Simulation summary

[PBE] GaLiHf in P6̄m2, hexagonal: D(E) averaged from about 0.2 eV below to about 0.2 eV above E_F = 0.565 states/eV per atom, mean Fermi speed = 3.632 10⁵ m/s
[PBEsol] Al₃TiO₆ in R3, rhombohedral: largest single-site spin moment (m_max) = 0.860 μB, enthalpy of mixing ΔH_mix from the R3̄c end members Al₂O₃ and Ti₂O₃ = 101.8 meV atom⁻¹
[PBEsol] Si₃C in P3m1, trigonal, neutral vacancy on the Si sublattice (V(Si)) (site 1 of 9), 36-atom simulation cell, C-rich chemical potentials: E_form = -0.79 eV
[optB88-vdW] silver indium telluride (AgInTe₂) in R3̄m, rhombohedral, (112̄0) surface plane, slab thickness = 8.4 Å (remark: doubtful: it includes the strain energy of another functional's geometry): surface energy per unit area = 0.45 J m⁻²
[RPBE] silicon carbide (SiC) in P3m1, trigonal, C-site N (N(C)) (site 2 of 5), 1 out of 20 (remark: doubtful): net μ_spin per cell = 0.050 μB, largest single-site spin moment (m_max) = 0.006 μB
[LDA] Al₆TaTi in Cmmm, orthorhombic, Al-site Cd (Cd(Al)) (site 3 of 3), +1.5% (001) epitaxial strain ({110} in tetragonal indexing), dopant fraction 1/24: a-axis lattice constant = 5.435 Å, b lattice parameter = 8.615 Å, length of lattice vector c = 5.380 Å, ⟨d⟩ from the doped site to its 12 NNs = 2.853 Å, relative change in mean atomic volume = 0.678 %
[LAK] (112̄0)-oriented ordered Sn₀.₂₅Si₀.₂₅Ge₀.₅ surface in R3m, rhombohedral, 4.2 Å thick hydrogen-passivated film: electron affinity χ = 2.91 eV
[PBE+D3(BJ)] 2H-tin disulfide, 2D form, layer number N = 1: cleavage energy E_cl = 0.32 J m⁻²